Simulation summary

Task: estimate the PBE result for W2MoReS8 (Pmm2).
Answer: electronic DOS in a window of about ±0.4 eV centered on the Fermi energy 0.231 states/eV per atom

Q: What does LDA give for the neutral O self-interstitial (O_i) in NiO4Sb2 (P4_2/mbc, #135) (supercell size: 28 atoms, reference: pure elements) (remark: not the ground state; doubtful: it includes the strain energy of another functional's geometry)?
A: The formation energy is -0.44 eV.

Q: What does r2SCAN+D3(BJ) give for substitutional N on the O site (N_O) (3-fold site) in Al2As2O7Rb2 (Imm2, #44) (x_N = 7.14%)?
A: The net magnetic moment of the simulation cell (spin only) is 1 μB and the largest atomic spin magnetic moment is 0.564 μB.

Task: estimate the PBE result for substitutional Zn on the Ag site (Zn_Ag) (site 4 of 5) in Ag5Li3 (P3m1, #156) (x_Zn = 20%).
Answer: electronic DOS in a window of about ±0.4 eV centered on the Fermi energy 0.330 states/eV per atom

Q: What does PBE+D3(BJ) give for BiF2N2Sb (C2/c, #15)?
A: The min. optical phonon freq. at Γ (imag. as negative) is 86.03 1/cm.

Q: What does r²SCAN give for Ta6CN2 (P312)?
A: The unit-cell edge length a is 5.331 Å and the c is 4.923 Å.

Task: estimate the HSE06@PBE result for a (10-10) slab of wurtzite aluminum antimonide (thickness t = 3.8 Å).
Answer: theoretical energy gap 2.47 eV
In the lab, bulk AlSb (F-43m) shows a band gap of 1.63 eV (300 K).

Task: estimate the HSE06 result for KMg2Zn2AsO3 (Amm2).
Answer: theoretical energy gap 1.37 eV

Q: What does PBE give for Al2O5P (P-1, #2) (remark: doubtful: it includes the strain energy of another functional's geometry)?
A: The formation energy is -2.38 eV per atom.

Q: What does PBEsol give for AlInN2 (Pna2_1, #33)?
A: The formation energy is -0.76 eV per atom.

Task: estimate the HSE06@PBE result for a 2D sheet of HfS8Zr3 (P-3m1, #164) (number of layers: 2).
Answer: electron affinity χ 4.92 eV

Q: What does PBEsol give for a (11-20) slab of CoCu (P-6m2, #187) (thickness t = 4.9 Å)?
A: The surface energy γ is 2.33 J/m^2.

Task: estimate the PBE+D3(BJ) result for BrPV (P3m1, #156).
Answer: net magnetization 0.33 μB/atom

Q: What does SevenNet-l3i5 (machine-learned potential) give for AsAuClIn (Pmn2_1, #31)?
A: The formation energy is -0.23 eV per atom.

Task: estimate the PET-OMAD-S (machine-learned potential) result for C2Nb4PS (P-6m2, #187).
Answer: elastic stiffness coefficient c44 143.9 GPa

Q: What does HSE06 give for a neutral Ti-on-Zr antisite (site 1 of 2) in HfZr2TiO8 (Cmm2) (24-atom cell)?
A: The theoretical width of the largest electronic gap close to E_F is 4.020 eV and the theoretical energy gap between occupied and unoccupied states is 4.020 eV.

Q: What does PBE give for a (10-10) slab of hafnium nitride (P6_3/mmc, #194) (thickness t = 5.4 Å) (remark: doubtful: it includes the strain energy of another functional's geometry)?
A: The surface energy γ is 2.12 J/m^2.

Task: estimate the PBE+rVV10L result for a (10-10) film of NbN (about 10 Å thick).
Answer: WF 3.83 eV

Q: What does HSE06 give for I2KNa (R-3m, #166)?
A: The theoretical energy gap is 4.87 eV.

Task: estimate the HSEsol result for a 2D sheet of MoO4W (Cm, #8) (1L).
Answer: theoretical direct band gap 2.534 eV

Q: What does PBE+D3(BJ) give for Ga4SSeTe2 (Pm, #6)?
A: The V/N is 26.5 Å³ per atom.

Q: What does rigid-ion Morse (force field) give for GeO6Ti2 (C2, #5) (remark: doubtful)?
A: The polycrystalline transverse sound velocity is 2.657 km s⁻¹ and the Debye temperature from elastic wave velocities is 339.1 K.

Q: What does PET-OMat-S (machine-learned potential) give for CdCo4MgO8 (F-43m, #216)?
A: The bulk modulus K is 185 GPa.

Q: What does LDA give for a (11-20) slab of silicon-XII (H-terminated 7.0 Å slab)?
A: The VBM depth below vacuum is 4.93 eV.

Task: estimate the LDA result for a sheet of TiPBr (P3m1) (5 layers) (remark: doubtful: the smearing may have much effect on the result).
Answer: VBM depth below vacuum 4.39 eV

Task: estimate the PBEsol result for CoNi3Si8 (Cmmm, #65).
Answer: unit-cell edge length a 7.576 Å, lattice parameter b 10.67 Å and c 3.795 Å

Task: estimate the HSE06@PBE result for the (11-20) surface of NaBiSSe (R3m) (6.1 Å film).
Answer: VBM depth below vacuum 5.02 eV

Task: estimate the PBE+D3(BJ) result for a 2D sheet of Au2S4W (P-42m, #111) (1L).
Answer: formation energy -0.11 eV per atom

Task: estimate the PBE result for Y2Sc3InN6 (Cm).
Answer: hole effective mass (harmonic mean over directions) 0.548 mₑ

Task: estimate the r2SCAN+D3(BJ)-ATM result for a neutral S vacancy (V_S) in calcium sulfate (Pmn2_1, #31) (24 atoms per supercell).
Answer: net magnetic moment of the simulation cell (spin only) 6 μB and largest atomic spin magnetic moment 1.653 μB

Task: estimate the r²SCAN result for V substituting for Ti in Ba2ZrTiO6 (Pmm2) (1 in 4).
Answer: unit-cell edge length a 4.120 Å, lattice parameter b 8.103 Å, c 4.178 Å, mean dopant-site bond length (CN = 5) 1.956 Å and volumetric strain based on volume per atom -0.279 %

Task: estimate the PBE+D3(BJ) result for substitutional Cl on the S site (Cl_S) (site 2 of 4) in 8H-zinc sulfide (1 of 24 replaced) (remark: doubtful: it includes the strain energy of another functional's geometry).
Answer: energy of substitution 1.80 eV